Relaxed structures from a DFT study of Mn substituting for Co at the coincidence interface of B20 CoSi(001) with O-terminated α-quartz SiO2(0001)

They can include metastable forms and reference structures, such as a clean host or a free molecule. Learned potentials proposed many of the starting structures, and made any amorphous part.

A periodic cell (Co80MnO84Si116, net moment 3.5 μB), relaxed in r2SCAN with the first 53 atoms held:
281
Lattice="8.7644 0 0 -4.3822 17.5288 0 0.4487 0.4788 22.386" pbc="T T T"
Si 4.961 2.106 0.055
Si 5.24 7.024 0.192
Co 1.742 8.999 0.379
Si 0.798 11.449 0.407
Si 0.875 2.585 0.453
Si -3.545 15.672 0.505
Si 0.904 15.664 0.513
Co 1.72 0.313 0.612
Co 6.08 4.742 0.554
Co 1.71 4.808 0.555
Si 0.775 6.864 0.585
Co 6.117 9.206 0.722
Co 1.696 13.531 0.729
Co 6.09 0.322 0.773
Co -2.66 13.545 0.801
Si -0.496 4.602 1.247
Si 8.269 0.207 1.279
Si -0.508 8.976 1.32
Si 3.877 13.313 1.329
Si 3.868 0.141 1.441
Co 3.057 2.437 1.383
Si 3.843 4.599 1.356
Co -1.408 6.84 1.446
Co 3.075 6.915 1.446
Si 3.875 9.056 1.356
Co -1.292 11.284 1.366
Si -0.504 13.457 1.439
Co 7.423 2.461 1.516
Co 2.893 11.208 1.535
Co -1.381 15.606 1.588
Co 3.031 15.618 1.562
Si 5.923 9.866 20.24
Si 1.779 1.91 20.289
Si 1.935 6.838 20.293
Si 1.665 12.05 20.29
Si -2.712 14.77 20.303
Si 1.408 17.558 20.334
Si 5.902 5.007 20.362
O 5.599 11.293 20.96
O 2.257 5.487 21.055
O 2.32 0.68 21.152
O 5.605 1.396 21.216
O 0.958 2.953 21.24
O -2.026 13.551 21.185
O 5.63 6.295 21.336
O 5.339 15.816 21.296
O 1.158 16.252 21.252
O 1.503 8 21.426
O 6.083 8.739 21.401
O 1.635 10.843 21.438
O 1.351 13.187 21.415
O 6.093 3.86 21.544
Si -2.283 12.115 22.076
Co 0.815 1.546 2.704
Si 1.702 3.786 2.692
Si 6.042 3.769 2.705
Co 0.802 5.922 2.732
Co 5.184 5.919 2.683
Si 1.691 8.171 2.711
Si 6.034 8.158 2.743
Co 0.774 10.279 2.668
Co 5.196 1.577 2.759
Co 5.189 10.331 2.785
Si -2.736 12.501 2.772
Si 1.663 12.561 2.807
Co 0.8 14.713 2.846
Co 5.156 14.696 2.807
Si -2.721 16.934 2.787
Si 1.691 16.933 2.816
Si 3.045 1.58 3.549
Si -1.345 5.946 3.542
Si 3.06 5.97 3.542
Si -1.368 10.342 3.537
Si 7.443 1.582 3.579
Co -0.41 3.718 3.62
Co 3.919 3.694 3.632
Co -0.443 8.101 3.627
Co 3.934 8.096 3.64
Si 3.046 10.341 3.584
Si -1.347 14.731 3.646
Si 3.039 14.721 3.633
Co -0.465 12.45 3.674
Co 3.922 12.484 3.69
Co -0.442 16.871 3.704
Co 3.953 16.88 3.691
Co 1.731 0.288 4.939
Co 6.137 0.274 4.949
Co 1.756 4.638 4.868
Co 6.125 4.618 4.885
Si 0.864 6.779 4.946
Si 5.246 6.757 4.934
Co 1.721 9.036 4.889
Co 6.098 9.011 4.907
Co -2.644 13.406 4.94
Si 0.863 2.406 4.959
Si 5.26 2.404 4.966
Si 0.848 11.16 4.988
Si 5.239 11.157 4.981
Co 1.717 13.395 4.979
Si -3.539 15.545 5.015
Si 0.858 15.562 5.058
Si -0.508 4.601 5.745
Si 3.866 0.225 5.813
Si 8.249 0.21 5.838
Co 3 2.449 5.832
Co 7.393 2.453 5.84
Si 3.887 4.591 5.753
Co -1.383 6.82 5.78
Co 2.998 6.818 5.809
Si -0.536 8.98 5.76
Si 3.855 8.956 5.775
Co -1.392 11.221 5.846
Si -0.482 13.351 5.814
Si 3.848 13.353 5.82
Co 2.963 11.224 5.871
Co -1.394 15.65 5.881
Co 2.993 15.612 5.864
Co 0.796 1.546 7.106
Co 5.185 1.479 7.104
Si 1.696 3.758 7.143
Co 0.826 5.896 7.084
Co 5.193 5.898 7.079
Si 6.048 8.129 7.113
Co 0.804 10.238 7.096
Co 5.141 10.274 7.109
Co 5.131 14.673 7.148
Si 6.082 3.724 7.201
Si 1.686 8.123 7.153
Si -2.74 12.5 7.205
Co 0.79 14.716 7.215
Si -2.749 16.906 7.24
Si 1.746 16.946 7.315
Si 1.651 12.478 7.394
Si -1.447 14.576 7.819
Si 3.034 5.951 7.946
Si 7.456 5.989 7.939
Si 7.401 1.527 7.992
Si 3.139 1.652 8.038
Co 3.942 3.743 7.971
Co -0.417 3.756 7.959
Co -0.455 8.089 7.953
Si 2.989 10.287 7.957
Si -1.267 10.386 8.023
Co -0.539 12.549 8.038
Co 3.914 12.457 8.012
Si 2.978 14.684 7.959
Co 3.892 8.069 8.057
Co 3.916 16.923 8.132
Mn -0.441 16.747 8.395
Co 6.17 4.72 9.24
Co 6.12 9.047 9.179
Co 1.772 0.439 9.261
Co 1.706 4.64 9.301
Si 5.305 6.819 9.343
Co 1.74 8.928 9.382
Co -2.739 13.35 9.371
Co 1.786 15.993 9.445
Si 0.712 2.434 9.541
Si 0.811 6.81 9.46
Co 0.658 11.112 9.519
Si 5.222 11.106 9.467
Co 1.962 13.398 9.583
Si -2.556 15.721 9.649
Co 5.408 0.898 9.687
Co -0.321 14.554 9.778
Co 7.162 2.658 9.869
Si 4.039 4.74 9.941
Co 4.093 15.048 9.87
Si -0.528 9.094 10.026
Co 2.941 11.086 10.008
Co -1.335 6.977 10.141
Co 3.051 2.527 10.227
Si -0.507 4.724 10.207
Co 2.966 6.704 10.24
Si 4.001 9.043 10.161
Si 3.167 17.635 10.224
Si -1.031 12.342 10.403
Si 4.07 12.903 10.621
Si -0.881 17.736 10.672
Si 1.635 14.796 11.304
Si 1.882 5.141 11.448
Si 5.715 2.211 11.462
Si 1.623 10.045 11.468
O 4.029 8.063 11.581
O 3.792 17.706 11.769
O 0.193 4.958 11.919
O 4.291 2.904 12.017
O 7.096 6.794 12.017
O -1.295 12.086 12.018
O 0.159 14.923 12.082
O 4.325 12.812 12.25
O -1.178 17.13 12.182
O 0.181 9.964 12.301
O 2.609 14.782 12.624
O 2.513 4.589 12.846
O 2.531 9.728 12.814
O 6.498 1.892 12.874
Si -0.707 5.992 12.962
Si 7.861 1.014 13.128
Si 3.635 8.592 13.093
Si -0.561 11.153 13.121
Si -0.466 16.013 13.126
Si 3.661 13.787 13.348
Si 3.634 3.556 13.375
O 0.344 1.947 13.589
O 0.452 6.848 13.693
O 4.899 9.242 13.817
O 0.492 12.071 13.925
O 7.341 5.007 14.022
O 3.015 7.401 13.99
O 4.79 14.709 14
O 0.646 16.792 13.977
O -1.545 10.41 14.132
O -1.437 15.214 14.119
O 2.907 2.383 14.194
O 4.761 4.331 14.187
O 3.149 17.538 14.348
O 2.955 12.879 14.47
Si 1.436 2.038 14.795
Si 1.629 7.068 14.774
Si 6.041 9.626 14.879
Si 6.139 4.569 15
Si -2.689 14.637 14.953
Si 1.603 12.265 15.083
Si 1.787 17.076 15.082
O 1.513 0.598 15.498
O -2.438 13.122 15.476
O 1.836 5.729 15.636
O 6.574 8.264 15.573
O 6.542 3.195 15.733
O 1.224 8.3 15.731
O 1.966 10.845 15.744
O 1.077 3.199 15.861
O 2.114 15.706 15.862
O 5.485 10.638 16.01
O 5.652 0.715 16.078
O 5.852 5.745 16.061
O 1.035 13.297 16.195
O -2.983 15.56 16.231
Si 1.479 9.602 16.643
Si 5.849 12.088 16.635
Si 1.418 4.559 16.67
Si 6.106 7.2 16.701
Si -3.02 17.091 16.725
Si 5.996 2.119 16.815
Si 1.475 14.676 16.93
O 4.713 7.705 17.34
O 4.493 12.608 17.335
O 0.093 10.008 17.364
O 4.673 2.713 17.512
O 0.072 4.967 17.466
O 4.332 17.294 17.485
O 0.159 15.352 17.556
O 2.671 4.397 17.672
O 2.621 9.298 17.734
O -1.707 11.934 17.712
O -1.725 17.29 17.663
O 7.264 7.078 17.822
O 7.168 1.893 17.896
O 2.602 14.35 18.043
Si 3.81 8.473 18.432
Si -0.638 10.96 18.439
Si 3.772 3.588 18.533
Si -0.68 16.379 18.488
Si 8.154 0.814 18.591
Si -0.538 5.997 18.556
Si 3.774 13.366 18.562
O 0.695 1.554 19.139
O 0.338 17.45 19.136
O 4.731 9.535 19.23
O 0.464 11.852 19.228
O 4.749 4.638 19.317
O 0.668 6.774 19.27
O 4.909 14.188 19.337
O 3.205 7.409 19.465
O -1.427 10.003 19.478
O 3.061 12.263 19.526
O -1.502 15.443 19.504
O 3.047 2.637 19.584
O 7.315 5.177 19.618
O 2.912 17.568 19.722

A periodic cell (Co80MnO84Si116, net moment 3.8 μB), relaxed in r2SCAN with the first 53 atoms held:
281
Lattice="8.7644 0 0 -4.3822 17.5288 0 0.4487 0.4788 22.386" pbc="T T T"
Si 4.961 2.106 0.055
Si 5.24 7.024 0.192
Co 1.742 8.999 0.379
Si 0.798 11.449 0.407
Si 0.875 2.585 0.453
Si -3.545 15.672 0.505
Si 0.904 15.664 0.513
Co 1.72 0.313 0.612
Co 6.08 4.742 0.554
Co 1.71 4.808 0.555
Si 0.775 6.864 0.585
Co 6.117 9.206 0.722
Co 1.696 13.531 0.729
Co 6.09 0.322 0.773
Co -2.66 13.545 0.801
Si -0.496 4.602 1.247
Si 8.269 0.207 1.279
Si -0.508 8.976 1.32
Si 3.877 13.313 1.329
Si 3.868 0.141 1.441
Co 3.057 2.437 1.383
Si 3.843 4.599 1.356
Co -1.408 6.84 1.446
Co 3.075 6.915 1.446
Si 3.875 9.056 1.356
Co -1.292 11.284 1.366
Si -0.504 13.457 1.439
Co 7.423 2.461 1.516
Co 2.893 11.208 1.535
Co -1.381 15.606 1.588
Co 3.031 15.618 1.562
Si 5.923 9.866 20.24
Si 1.779 1.91 20.289
Si 1.935 6.838 20.293
Si 1.665 12.05 20.29
Si -2.712 14.77 20.303
Si 1.408 17.558 20.334
Si 5.902 5.007 20.362
O 5.599 11.293 20.96
O 2.257 5.487 21.055
O 2.32 0.68 21.152
O 5.605 1.396 21.216
O 0.958 2.953 21.24
O -2.026 13.551 21.185
O 5.63 6.295 21.336
O 5.339 15.816 21.296
O 1.158 16.252 21.252
O 1.503 8 21.426
O 6.083 8.739 21.401
O 1.635 10.843 21.438
O 1.351 13.187 21.415
O 6.093 3.86 21.544
Si -2.283 12.115 22.076
Co 0.824 1.563 2.692
Si 1.7 3.792 2.688
Si 6.04 3.766 2.689
Co 0.815 5.931 2.722
Co 5.174 5.914 2.697
Si 1.679 8.18 2.696
Si 6.033 8.152 2.743
Co 0.752 10.278 2.71
Co 5.186 1.569 2.758
Co 5.188 10.323 2.795
Si -2.739 12.508 2.771
Si 1.66 12.554 2.808
Co 0.794 14.71 2.845
Co 5.151 14.698 2.804
Si -2.727 16.944 2.793
Si 1.695 16.935 2.817
Si -1.339 5.944 3.53
Si 3.04 5.971 3.544
Si -1.37 10.35 3.546
Si 3.035 1.589 3.558
Si 7.448 1.576 3.574
Co -0.416 3.714 3.618
Co 3.938 3.709 3.626
Co -0.451 8.097 3.642
Co 3.928 8.102 3.647
Si 3.035 10.345 3.585
Si -1.357 14.733 3.645
Si 3.038 14.73 3.637
Co -0.458 12.473 3.683
Co 3.915 12.486 3.683
Co -0.439 16.872 3.709
Co 3.939 16.883 3.683
Co 1.738 0.276 4.949
Co 6.122 0.275 4.945
Co 1.741 4.636 4.875
Co 6.109 4.634 4.863
Si 0.862 6.773 4.94
Si 5.231 6.763 4.94
Co 1.717 9.029 4.882
Co 6.089 9.015 4.901
Co -2.669 13.409 4.936
Si 0.875 2.399 4.955
Si 5.237 2.392 4.965
Si 0.842 11.158 4.99
Si 5.23 11.169 4.987
Co 1.708 13.406 4.974
Si -3.545 15.566 5.017
Si 0.857 15.565 5.06
Si -0.501 4.593 5.737
Si 3.855 0.212 5.847
Si 8.237 0.209 5.84
Co 3.013 2.436 5.836
Co 7.38 2.453 5.828
Si 3.865 4.592 5.753
Co -1.402 6.816 5.784
Co 2.988 6.838 5.806
Si -0.543 8.981 5.765
Si 3.849 8.971 5.782
Co -1.398 11.226 5.849
Si -0.507 13.365 5.821
Si 3.851 13.361 5.824
Co 2.962 11.224 5.861
Co -1.398 15.632 5.857
Co 2.986 15.62 5.882
Co 0.771 1.546 7.102
Co 5.199 1.496 7.095
Si 1.696 3.75 7.131
Co 0.819 5.9 7.083
Co 5.202 5.889 7.083
Si 6.042 8.134 7.122
Co 0.802 10.235 7.093
Co 5.145 10.281 7.112
Si 6.054 3.723 7.152
Si 1.681 8.127 7.166
Si -2.735 12.527 7.201
Co 0.805 14.691 7.208
Co 5.141 14.699 7.162
Si -2.723 16.934 7.232
Si 1.677 16.947 7.338
Si 1.645 12.478 7.369
Si -1.403 14.646 7.833
Co -0.415 3.749 7.943
Si 3.036 5.953 7.939
Si 3.155 1.591 8.042
Si 7.39 1.556 8.033
Co 3.913 3.737 7.951
Si 7.45 5.96 7.957
Co -0.465 8.08 7.952
Si 2.981 10.293 7.957
Si -1.258 10.401 8.036
Co 3.907 12.464 8.004
Co -0.545 12.575 8.048
Si 2.971 14.688 7.956
Co 3.891 8.08 8.064
Co 3.9 16.917 8.104
Co -0.487 16.811 8.245
Co 6.123 9.056 9.185
Co 1.729 0.418 9.253
Co 1.709 4.65 9.297
Mn 6.14 4.579 9.344
Si 5.295 6.813 9.344
Co 1.739 8.935 9.397
Co -2.742 13.396 9.356
Si 0.77 2.438 9.489
Si 0.814 6.819 9.454
Co 0.639 11.11 9.516
Si 5.217 11.125 9.458
Co 1.74 15.998 9.472
Co 5.503 0.886 9.628
Co 1.938 13.394 9.581
Si -2.574 15.74 9.647
Co -0.271 14.542 9.78
Co 4.066 15.082 9.847
Co 7.307 2.667 9.961
Si 3.942 4.715 9.956
Si -0.526 9.082 10.028
Co 2.933 11.094 10.004
Co -1.333 6.945 10.148
Co 3.057 2.478 10.209
Co 2.96 6.737 10.244
Si 4.007 9.057 10.164
Si 3.234 17.593 10.218
Si -0.422 4.726 10.252
Si -1.044 12.373 10.406
Si -0.799 17.64 10.506
Si 4.059 12.936 10.597
Si 1.656 14.776 11.321
Si 5.709 2.206 11.414
Si 1.915 5.189 11.467
Si 1.609 10.053 11.465
O 4.042 8.089 11.589
O 3.834 17.72 11.765
O 4.257 2.807 12.008
O 0.243 4.992 11.959
O 7.115 6.801 12.027
O -1.309 12.088 12.014
O 0.182 14.867 12.094
O -1.1 17.086 12.051
O 4.324 12.813 12.225
O 0.167 9.967 12.296
O 2.63 14.785 12.634
O 6.507 1.893 12.829
O 2.558 4.585 12.836
O 2.521 9.742 12.812
Si -0.685 6.014 12.984
Si 7.866 1.027 13.117
Si 3.633 8.616 13.097
Si -0.567 11.159 13.117
Si -0.452 16.01 13.079
Si 3.676 13.774 13.344
Si 3.653 3.522 13.359
O 0.342 1.963 13.594
O 0.456 6.89 13.715
O 4.889 9.276 13.825
O 0.494 12.075 13.914
O 0.642 16.803 13.945
O 7.372 5.023 14.043
O 3.023 7.421 13.997
O 4.801 14.692 14.001
O 4.808 4.294 14.135
O -1.544 10.419 14.137
O -1.446 15.246 14.081
O 2.907 2.39 14.216
O 3.142 17.549 14.333
O 2.965 12.86 14.458
Si 1.431 2.048 14.803
Si 1.643 7.08 14.789
Si 6.039 9.64 14.884
Si -2.669 14.646 14.941
Si 6.152 4.568 14.991
Si 1.605 12.265 15.072
Si 1.775 17.087 15.058
O 1.501 0.606 15.502
O -2.407 13.136 15.476
O 1.849 5.726 15.627
O 6.563 8.271 15.57
O 6.555 3.205 15.742
O 1.96 10.846 15.741
O 1.242 8.295 15.766
O 2.099 15.72 15.845
O 1.069 3.204 15.871
O 5.826 5.751 16.037
O 5.495 10.655 16.018
O 5.64 0.728 16.053
O 1.042 13.305 16.18
O -2.966 15.568 16.219
Si 5.861 12.107 16.635
Si 1.42 4.566 16.67
Si 6.09 7.2 16.691
Si 1.48 9.613 16.656
Si -3.017 17.094 16.724
Si 5.995 2.12 16.809
Si 1.475 14.685 16.916
O 4.696 7.71 17.329
O 4.5 12.63 17.325
O 0.088 10.018 17.365
O 4.674 2.717 17.509
O 0.074 4.984 17.46
O 4.337 17.282 17.492
O 0.158 15.353 17.551
O 2.67 4.402 17.675
O -1.707 11.949 17.723
O -1.722 17.295 17.662
O 7.245 7.072 17.815
O 2.62 9.326 17.754
O 7.164 1.876 17.889
O 2.605 14.363 18.029
Si 3.806 8.478 18.433
Si -0.641 10.967 18.443
Si 3.772 3.588 18.532
Si -0.68 16.379 18.485
Si 8.155 0.807 18.592
Si -0.543 6.004 18.554
Si 3.772 13.377 18.555
O 0.693 1.554 19.14
O 0.34 17.448 19.135
O 4.735 9.532 19.229
O 0.461 11.855 19.232
O 4.748 4.637 19.318
O 0.661 6.781 19.275
O 4.905 14.192 19.34
O 3.201 7.409 19.46
O -1.427 10.005 19.479
O 3.055 12.272 19.515
O -1.504 15.443 19.5
O 3.047 2.634 19.58
O 7.314 5.178 19.614
O 2.913 17.565 19.724

A periodic cell (Co80MnO84Si116, net moment 4.3 μB), relaxed in r2SCAN with the first 53 atoms held:
281
Lattice="8.7644 0 0 -4.3822 17.5288 0 0.4487 0.4788 22.386" pbc="T T T"
Si 4.961 2.106 0.055
Si 5.24 7.024 0.192
Co 1.742 8.999 0.379
Si 0.798 11.449 0.407
Si 0.875 2.585 0.453
Si -3.545 15.672 0.505
Si 0.904 15.664 0.513
Co 1.72 0.313 0.612
Co 6.08 4.742 0.554
Co 1.71 4.808 0.555
Si 0.775 6.864 0.585
Co 6.117 9.206 0.722
Co 1.696 13.531 0.729
Co 6.09 0.322 0.773
Co -2.66 13.545 0.801
Si -0.496 4.602 1.247
Si 8.269 0.207 1.279
Si -0.508 8.976 1.32
Si 3.877 13.313 1.329
Si 3.868 0.141 1.441
Co 3.057 2.437 1.383
Si 3.843 4.599 1.356
Co -1.408 6.84 1.446
Co 3.075 6.915 1.446
Si 3.875 9.056 1.356
Co -1.292 11.284 1.366
Si -0.504 13.457 1.439
Co 7.423 2.461 1.516
Co 2.893 11.208 1.535
Co -1.381 15.606 1.588
Co 3.031 15.618 1.562
Si 5.923 9.866 20.24
Si 1.779 1.91 20.289
Si 1.935 6.838 20.293
Si 1.665 12.05 20.29
Si -2.712 14.77 20.303
Si 1.408 17.558 20.334
Si 5.902 5.007 20.362
O 5.599 11.293 20.96
O 2.257 5.487 21.055
O 2.32 0.68 21.152
O 5.605 1.396 21.216
O 0.958 2.953 21.24
O -2.026 13.551 21.185
O 5.63 6.295 21.336
O 5.339 15.816 21.296
O 1.158 16.252 21.252
O 1.503 8 21.426
O 6.083 8.739 21.401
O 1.635 10.843 21.438
O 1.351 13.187 21.415
O 6.093 3.86 21.544
Si -2.283 12.115 22.076
Co 0.818 1.553 2.71
Co 5.191 1.587 2.741
Si 1.7 3.797 2.694
Si 6.05 3.773 2.705
Co 0.816 5.942 2.719
Co 5.181 5.916 2.683
Si 1.68 8.177 2.692
Si 6.033 8.153 2.737
Co 0.758 10.267 2.716
Co 5.185 10.322 2.8
Si -2.734 12.51 2.775
Si 1.657 12.549 2.802
Co 0.795 14.714 2.848
Co 5.151 14.693 2.804
Si -2.717 16.941 2.784
Si 1.689 16.942 2.817
Si -1.336 5.941 3.528
Si 3.047 5.965 3.539
Si -1.365 10.36 3.546
Si 3.05 1.595 3.556
Si 7.436 1.581 3.578
Co -0.422 3.711 3.617
Co 3.931 3.718 3.618
Co -0.447 8.1 3.641
Si 3.034 10.348 3.583
Si -1.356 14.729 3.647
Si 3.04 14.732 3.633
Co 3.939 8.102 3.651
Co -0.457 12.482 3.679
Co 3.917 12.491 3.7
Co -0.448 16.87 3.71
Co 3.949 16.889 3.685
Co 1.732 0.284 4.924
Co 1.749 4.638 4.886
Co 6.118 4.631 4.873
Si 0.865 6.766 4.938
Si 5.243 6.76 4.935
Co 1.722 9.02 4.883
Co 6.097 9.024 4.897
Co -2.666 13.411 4.949
Co 6.123 0.282 4.953
Si 0.869 2.412 4.963
Si 5.241 2.405 4.957
Si 0.839 11.16 4.981
Si 5.231 11.167 5.001
Co 1.722 13.408 4.967
Si -3.545 15.558 5.013
Si 0.856 15.57 5.054
Si -0.506 4.601 5.736
Si 3.857 0.222 5.836
Si 8.239 0.213 5.835
Co 3.013 2.432 5.839
Co 7.376 2.456 5.822
Si 3.87 4.577 5.754
Co -1.394 6.827 5.776
Co 2.999 6.844 5.81
Si -0.541 8.978 5.765
Si 3.857 8.975 5.783
Co 2.959 11.22 5.84
Si -0.503 13.362 5.819
Si 3.854 13.361 5.831
Co -1.387 11.229 5.87
Co 2.979 15.625 5.882
Co -1.404 15.651 5.857
Co 0.776 1.54 7.105
Co 5.199 1.507 7.091
Si 1.69 3.744 7.135
Co 0.819 5.901 7.084
Co 5.169 5.896 7.073
Si 6.039 8.13 7.12
Co 0.795 10.243 7.091
Co 5.152 10.274 7.122
Si 6.076 3.73 7.197
Si 1.677 8.118 7.163
Si -2.735 12.521 7.221
Co 0.791 14.695 7.205
Co 5.135 14.709 7.153
Si -2.737 16.933 7.238
Si 1.669 16.948 7.326
Si 1.706 12.483 7.351
Si -1.427 14.658 7.825
Co -0.428 3.769 7.944
Si 3.021 5.941 7.948
Si 7.447 5.975 7.935
Si 2.999 10.292 7.948
Si 7.391 1.535 7.968
Si 3.148 1.592 8.048
Co 3.929 3.721 7.967
Co -0.464 8.076 7.958
Si -1.281 10.369 8.038
Co 3.916 12.48 8.031
Si 2.981 14.7 7.962
Co 3.883 8.058 8.057
Co 3.894 16.918 8.115
Mn -0.471 12.56 8.179
Co -0.498 16.814 8.225
Co 6.154 4.711 9.239
Co 6.11 9.036 9.197
Co 1.707 0.431 9.26
Co 1.696 4.625 9.293
Si 5.292 6.806 9.352
Co 1.728 8.931 9.376
Co -2.738 13.405 9.366
Si 0.682 2.424 9.53
Si 0.805 6.796 9.463
Co 0.63 11.098 9.54
Si 5.221 11.114 9.462
Co 1.731 16.007 9.467
Co 1.91 13.409 9.558
Co 5.473 0.838 9.652
Si -2.575 15.754 9.665
Co 7.161 2.666 9.846
Co -0.333 14.65 9.796
Si 4.025 4.723 9.935
Co 4.071 15.077 9.883
Si -0.538 9.047 10.038
Co 2.932 11.079 10.009
Co -1.342 6.952 10.145
Co 3.026 2.503 10.222
Si -0.511 4.707 10.202
Co 2.953 6.689 10.236
Si 3.991 9.035 10.159
Si 3.275 17.708 10.204
Si -1.041 12.475 10.477
Si -0.833 17.629 10.527
Si 4.054 12.919 10.601
Si 1.617 14.784 11.316
Si 5.72 2.161 11.426
Si 1.89 5.113 11.441
Si 1.646 10.044 11.488
O 4.02 8.054 11.58
O 3.828 17.695 11.778
O 0.207 4.94 11.92
O 4.28 2.825 11.992
O 7.098 6.76 12.018
O -1.297 12.132 12.063
O 0.159 14.883 12.12
O -1.132 17.1 12.083
O 4.308 12.807 12.233
O 0.189 10.008 12.292
O 2.615 14.785 12.615
O 6.507 1.872 12.845
O 2.535 4.555 12.829
O 2.527 9.699 12.84
Si -0.687 5.976 12.961
Si 7.872 1.009 13.126
Si 3.646 8.573 13.099
Si -0.552 11.173 13.14
Si -0.467 16.029 13.105
Si 3.655 3.512 13.349
Si 3.665 13.784 13.339
O 0.348 1.95 13.593
O 0.472 6.85 13.674
O 4.915 9.234 13.806
O 0.501 12.084 13.946
O 7.375 5.003 14.04
O 3.038 7.383 14.004
O 4.799 14.705 13.982
O 0.641 16.82 13.955
O 4.798 4.295 14.133
O -1.532 10.407 14.136
O -1.45 15.264 14.117
O 2.92 2.367 14.199
O 3.151 17.54 14.349
O 2.964 12.884 14.472
Si 1.444 2.033 14.796
Si 1.637 7.064 14.771
Si 6.046 9.627 14.877
Si -2.687 14.649 14.945
Si 6.147 4.561 14.985
Si 1.618 12.269 15.096
Si 1.778 17.084 15.069
O 1.511 0.591 15.495
O -2.425 13.134 15.467
O 1.825 5.726 15.637
O 6.575 8.27 15.579
O 6.546 3.198 15.739
O 1.231 8.304 15.719
O 1.98 10.845 15.749
O 2.093 15.708 15.844
O 1.089 3.191 15.865
O 5.829 5.747 16.028
O 5.482 10.651 15.994
O 5.648 0.719 16.073
O 1.05 13.294 16.212
O -2.999 15.557 16.23
Si 1.485 9.6 16.641
Si 5.855 12.097 16.624
Si 1.42 4.553 16.672
Si 6.101 7.191 16.691
Si -3.025 17.088 16.724
Si 5.995 2.119 16.815
Si 1.479 14.684 16.93
O 4.714 7.697 17.341
O 4.5 12.617 17.328
O 0.099 10.006 17.362
O 4.671 2.712 17.512
O 0.076 4.95 17.475
O 4.329 17.294 17.486
O 0.162 15.352 17.562
O 2.677 4.403 17.671
O 2.624 9.29 17.732
O -1.703 11.932 17.7
O -1.727 17.285 17.66
O 7.262 7.054 17.806
O 7.164 1.891 17.899
O 2.617 14.372 18.036
Si 3.813 8.467 18.433
Si -0.637 10.959 18.435
Si 3.773 3.588 18.533
Si -0.681 16.38 18.489
Si 8.153 0.815 18.593
Si -0.535 5.988 18.556
Si 3.776 13.373 18.555
O 0.695 1.555 19.139
O 0.337 17.453 19.137
O 4.732 9.532 19.229
O 0.462 11.85 19.23
O 4.752 4.637 19.316
O 0.667 6.774 19.269
O 4.912 14.187 19.337
O 3.206 7.406 19.466
O -1.429 10.003 19.473
O 3.055 12.271 19.515
O -1.502 15.445 19.506
O 3.046 2.638 19.583
O 7.318 5.175 19.623
O 2.912 17.568 19.724
